Computed values

- free pair of neutral silver and thallium atoms, lowest electronic state found, classical scattering, repulsive part of the potential, vs. center-of-mass energy: scalar-relativistic PBE0 (remark: not checked against measurements) momentum-transport cross section for collisions at 100 eV 5.81 Å², momentum-transport cross section for collisions at 300 eV 3.80 Å², momentum-transport cross section for collisions at 1000 eV 2.18 Å², momentum-transport cross section for collisions at 3000 eV 1.22 Å²